Task: estimate the DFT (PBEsol) result for intermetallic IrRhPd2 [C2/m] (uniaxial strain ∥ [001]: -1%).
Answer: longest Pd bond length in the first coordination shell 2.725 Å and average lateral strain 0.317 %

Q: What does DFT (PBEsol) give for the zinc cadmium telluride ZnCdTe2 [P-4m2]?
A: The calculated min. direct gap is 0.861 eV.

Task: estimate the DFT (PBE) result for the calcium cadmium cobalt oxide CaCdCo4O8 [F-43m] (at 20 GPa).
Answer: conduction-band effective mass 0.89 m₀

Q: What does rev-vdW-DF2 give for ScGe2SbTe5 [P3m1]?
A: The hole effective mass (harmonic mean over directions) is 0.129 m₀.